Simulation summary

Q: What does HSEsol give for MgTeO4 (space group P21/c, monoclinic)?
A: The average volume per atom is 10.9 Å3/atom.

Task: estimate the r²SCAN+U result for SrZnCo(PO4)2 (space group P-1).
Answer: bulk modulus 89 GPa